DFT results

MEAM (force field) run on Mn6CoNi3 [P4mm] (remark: without LO-TO splitting) finished: highest optical phonon frequency at Γ = 266 cm-1
HSE06 run on CuBS2 [P21] (remark: doubtful) finished: effective mass of electrons = 0.96 m₀
rVV10 run on SbPbF7 [P-1], under an applied pressure of 1 GPa finished: effective mass of electrons = 1.22 m₀
HSE06 run on Na2NiPbO4 [P2/m] finished: magnetic moment per atom = 0.25 μB per atom